DFT results

When orthorhombic Na2CuIrF7 [No. 74] is calculated with r2SCAN meta-GGA, the Cu–F nearest-neighbor distance is 1.87 angstrom, the Ir–F nearest-neighbor distance is 2.01 angstrom and the Na–F nearest-neighbor distance is 2.22 angstrom.
When triclinic C18H46Cl2N2O2Si2 [No. 2] is calculated with r2SCAN+rVV10, the E_f is -0.3 eV/atom.
When trigonal ordered Ba0.5Sr0.5GaSi [No. 164] is calculated with r2SCAN meta-GGA, the (ρλ)_max (worst transport axis) is 43.9 ×10⁻¹⁶ Ω m².
We ran r2SCAN meta-GGA on tetragonal LiTaH4 [No. 123] and found that its average volume per atom is 7 Å^3/atom.
We ran r2SCAN meta-GGA on monoclinic Pr4N2Se3 [No. 15] (remark: 4f levels left out) and found that its band gap pressure coefficient is -18.8 meV/GPa, its theoretical V(dE_g/dV) is 1.27 eV, its theoretical dE_g^dir/d ln V is 1.46 eV and its bulk modulus is 67.3 GPa.
We ran r2SCAN meta-GGA on HgNp(PO4)2 [C2/m] and found that its hole eff. mass (a direction) is 42 m_0.
When triclinic C30H44P2PtS2 [No. 2] is calculated with r2SCAN with spin–orbit coupling, the valence-band spin-splitting energy is 0.00 meV, the coefficient α of the SOC-induced valence-band spin splitting is 0.00 eV Å, the conduction-electron spin splitting is 0.00 meV and the linear spin-splitting coefficient of the conduction band is 0.00 eV Å.
We ran r2SCAN shifted to the HSE06 gap on monoclinic Sr3MoO6 [No. 14] and found that its photon energy hν at the 1 per micron onset of direct absorption is 4.03 eV, its theoretical absorption onset relative to the band gap is 0.34 eV, its photon energy hν at the 10 per micron onset of direct absorption is 4.26 eV, its optical absorption coefficient for vertical transitions at a wavelength of 589 nm is 0.00 per μm and its ideal solar cell efficiency for a 0.5 μm thick absorber with direct absorption only is 0.0 %.